| crystal | functional | remark | calculated insulator gap [eV] |
|---|---|---|---|
| film of amorphous P₀.₆Zr₀.₄O₂.₃ on 1L-WS₂ | dielectric-dependent PBE0 | a learned potential made the glass; this method failed its lab check | 7.580 |
| film of amorphous Ti₀.₇Ca₀.₃O₁.₇ on 4H-SiC | dielectric-dependent PBE0 | a learned potential made the glass | 5.103 |
| film of amorphous Sc₀.₇Ca₀.₃O₁.₁₆N₀.₁₃ on GaN | dielectric-dependent PBE0 | a learned potential made the glass | 4.608 |
| film of amorphous Al₀.₇Ge₀.₃O₁.₆₅ on GaN | dielectric-dependent PBE0 | a learned potential made the glass | 6.655 |
| film of amorphous HfO₂ on Ga₂AsSb | dielectric-dependent PBE0 | a learned potential made the glass; this method failed its lab check | 6.232 |
| amorphous Sc0.9Al0.1O1.29N0.14 on 4H-SiC | dielectric-dependent PBE0 | a learned potential made the glass | 5.005 |
| film of amorphous Ga₀.₇Al₀.₃O₀.₉₁N₀.₃₉ on 4H-SiC | dielectric-dependent PBE0 | a learned potential made the glass | 4.031 |
| film of amorphous Al₀.₆Si₀.₄O₁.₇ on 1L-MoS₂ | dielectric-dependent PBE0 | a learned potential made the glass; this method failed its lab check | 8.139 |
| amorphous In0.7Lu0.3O0.91N0.39 on GaN | dielectric-dependent PBE0 | a learned potential made the glass | 2.001 |
| film of amorphous Hf₀.₅Ti₀.₅O₁.₇₁N₀.₁₉ on 4H-SiC | dielectric-dependent PBE0 | a learned potential made the glass | 4.306 |
| amorphous Ta0.7Ca0.3O2.05 on 4H-SiC | dielectric-dependent PBE0 | a learned potential made the glass | 6.021 |
| film of amorphous Y₀.₈Ca₀.₂O₁.₄ on GaN | dielectric-dependent PBE0 | a learned potential made the glass | 5.509 |
| film of amorphous Ba₀.₆Si₀.₄O₁.₄ on GaAs | dielectric-dependent PBE0 | a learned potential made the glass; this method failed its lab check | 6.277 |
| amorphous Ga0.7Tb0.3O1.5 on 4H-SiC | dielectric-dependent PBE0 | a learned potential made the glass; 4f levels left out | 5.102 |
| film of amorphous Zr₀.₂Si₀.₈O₂ on 1L-WSe₂ | dielectric-dependent PBE0 | a learned potential made the glass; this method failed its lab check | 8.981 |
| film of amorphous La₀.₉Be₀.₁O₀.₈₈N₀.₃₈ on GaN | dielectric-dependent PBE0 | a learned potential made the glass | 3.162 |
| film of amorphous HfZnO₃ on Si | dielectric-dependent PBE0 | a learned potential made the glass; this method failed its lab check | 5.010 |
| film of amorphous Lu₀.₆Sc₀.₄O₁.₅ on 4H-SiC | dielectric-dependent PBE0 | a learned potential made the glass | 5.763 |
| amorphous Be0.6Mg0.4O0.73N0.18 on monolayer MoS2 | dielectric-dependent PBE0 | a learned potential made the glass; this method failed its lab check | 5.377 |
| amorphous Ge0.5Ta0.5O1.93N0.21 on GaN | dielectric-dependent PBE0 | a learned potential made the glass | 5.356 |
| film of amorphous Ta₀.₆Zn₀.₄O₁.₉ on InAs | dielectric-dependent PBE0 | a learned potential made the glass; this method failed its lab check | 5.710 |
| film of amorphous Pr₀.₉Hf₀.₁O₁.₅₅ on InGaAs₂ | dielectric-dependent PBE0 | a learned potential made the glass; this method failed its lab check; 4f levels left out | 4.843 |
| film of amorphous Ga₀.₉Hf₀.₁O₁.₁₃N₀.₂₈ on In₂AsP | dielectric-dependent PBE0 | a learned potential made the glass; this method failed its lab check | 3.925 |
| film of amorphous Si₀.₉P₀.₁O₂.₀₅ on SiGe | dielectric-dependent PBE0 | a learned potential made the glass; this method failed its lab check | 9.719 |